Calculated properties

[PBEsol] ZnMg2S2Te (Cmc21): bulk elastic modulus = 55 GPa
[vdW-DF-cx] IrMg3Ca2 (P63/mmc), (10-10) slab, 15.3 Å film (remark: doubtful: it includes the strain energy of another functional's geometry): γ_surf = 1.0 J m⁻²
[MACE-MPA-0 (machine-learned potential)] Lu2Te3 (Fddd), (001) surface, 12.6 Å film: γ_surf = 0.4 J m⁻²
[revTPSS] scotlandite (PbSO3), (010) slab, 8.0 Å film: conduction band minimum below the vacuum level = 3.2 eV
[HSE06] BiY4As2Se (P2/m), neutral Bi_i center, 32-atom cell: N(E) within ~0.4 eV of E_F = 0.222 states/eV per atom
[PET-OMat-S (machine-learned potential)] Ca2IrRhZn4 (Amm2): formation energy per atom = -0.4 eV per atom
[MACE-MPA-0 (machine-learned potential)] Al3PdIr2Zr3 (P-62m): atomic volume = 17 Å^3/atom
[PBEsol] CoIr2 (I4/mmm), (001) slab, 10.9 Å film: γ_surf = 3.3 J m⁻²
[vdW-DF2] HgCd2S3 (Cmc21), (010) slab, 3.6 Å film: VBM depth below vacuum = 5.8 eV
[HISS+SOC] PbCs2F6 (P-3m1), (11-20) slab, 12.8 Å film (remark: doubtful: it includes the strain energy of another functional's geometry): γ_surf = 0.2 J m⁻²
[r2SCAN] GdH2O2Cl (P21/m), neutral Va_Cl center, 24-atom cell (remark: doubtful: the cell isn't fully relaxed): net magnetic moment of the simulation cell (spin only) = 29 Bohr magnetons, largest on-site spin moment = 7.007 Bohr magnetons
[HSE06] ordered In0.2Ga0.8P0.8As0.2 (R3m), (11-20) slab, 5.9 Å film: VBM depth below vacuum = 5.7 eV
[rVV10] ZrPt5As (P4/mmm), neutral Pt-on-Zr antisite, 28-atom cell: N(E) within ~0.4 eV of E_F = 0.457 states/eV per atom
[r2SCAN] TaMnCa2O6 (P21/m), neutral Va_Ca center (site 2 of 2), 40-atom cell: net magnetic moment of the simulation cell (spin only) = 14 Bohr magnetons, largest on-site spin moment = 3.128 Bohr magnetons
[SevenNet-0+D3(BJ) (machine-learned potential)] CaAgF4 (I41/a), (101) surface, 9.9 Å film (remark: doubtful: the cells may differ in a second way, such as a distortion that only some of them made, so their differences needn't come from the stated change): γ_surf = 0.4 J m⁻²
[LDA] Al3Ir (P63/mmc): formation energy per atom = -0.7 eV per atom